First-principles data

silanol-terminated SiO₂ (α-cristobalite, (101) face) with 4.9 single ≡Si–OH sites per nm², surface O atom (bonded to H and Si, and to Hf of the adsorbate; level with the adsorbate-free surface's top heavy atom) beside the adsorbed product of the step Hf-O-H* + InMe3 → Hf-O-InMe2* + CH4 (earlier: HfCl4 binds at O-H and loses Cl as HCl, then H2O replaces the grafted group's Cl with OH, releasing HCl (three times)), coverage 0.61 per nm² by r2SCAN on r2SCAN+rVV10 geometries (remark: the product may have lower forms) -> Q_Bader of O (ground state) -1.47 e, Bader charge of O with the core hole (hole charge included) -0.90 e
aminated (001) surface of monoclinic HfO₂ with 3.8 bridging NH₂ and 3.8 bridging OH groups per nm², O atom (in C5H7O2; bonded to C, and to Hf of the surface) of reacted acetylacetone (enol) (split into C5H7O2 (on Hf) and H (on N)), coverage 0.95 per nm² by r2SCAN on r2SCAN+rVV10 geometries (remark: the surface is metastable, as it has a lower form; other products may be lower) -> Q_Bader of O (ground state) -1.23 e, Bader charge of O with the core hole (hole charge included) -0.75 e, number of electrons gained by the adsorbate on core-hole formation from Bader analysis, which overestimates the charge transfer 0.18
a-Al₂O₃ (7.2 F/nm²), O atom (bonded to H and C; donating an H bond to F) of intact adsorbed acetylacetone (enol), coverage 0.90 per nm² by r2SCAN on r2SCAN+rVV10 geometries (remark: one small patch, and a learned potential made the glass; the surface is metastable, as it has a lower form) -> Q_Bader of O (ground state) -1.23 e, Bader charge of O with the core hole (hole charge included) -0.93 e, number of electrons gained by the adsorbate on core-hole formation from Bader analysis, which overestimates the charge transfer 0.09